First-principles data

PBEsol gives monoclinic CdAg₂GeS₃Se (Cm, monoclinic) (remark: doubtful: the gap is so narrow that the bands may be inverted) an electron effective mass of 0.06 mₑ. r2SCAN gives cubic RhLiNa₂H₆ (Fm-3m, cubic) an electron effective mass of 0.67 mₑ. HISS gives tetragonal BaSr₃AsBiO (I4mm, tetragonal) an electron effective mass of 0.26 mₑ. TM predicts that tetragonal PbSr₃Te₄ (P4/mmm, tetragonal) has an electron effective mass of 0.18 mₑ. HISS gives monoclinic GaAl₂B₂P₅ (Cm, monoclinic) an electron effective mass of 0.32 mₑ. optB88-vdW predicts that CsRbInBr5 (Pmmm) has an electron effective mass of 0.42 mₑ. r2SCAN predicts that tetragonal TaLuO₄ (I4₁/a, tetragonal) (remark: doubtful: two programs disagree under PBEsol) has an electron effective mass of 2.05 mₑ. r2SCAN predicts that tetragonal SnCa₃S₄ (P4/mmm, tetragonal) has an electron effective mass of 0.14 mₑ. PBEsol predicts that tetragonal Zn₄CdSTe₄ (I-4, tetragonal) has an electron effective mass of 0.09 mₑ. optPBE-vdW gives Cs4Ca4SbPAs2 (I4mm) an electron effective mass of 0.23 mₑ. SOGGA11 gives tetragonal Sn₂BeMgAs₄ (I-4, tetragonal) an electron effective mass of 0.07 mₑ. PBEsol predicts that orthorhombic Sr₄OSe₃ (Pmmm, orthorhombic) (remark: doubtful) has an electron effective mass of 0.45 mₑ.